1. near-interface Ge dangling bond with three O back-bonds at GeO2/Ge(110), 2.0 Å into the amorphous GeO2 from interface 2, total charge 0, reaction: Ge• + H2 → Ge-H + H: RPBE (remark: one path at one site in one model; an end point may not be fully relaxed; the end is hardly a minimum; not checked against measurements) energy of the reaction-path end point relative to the neutral dangling bond and H2 at infinite separation 1.69 eV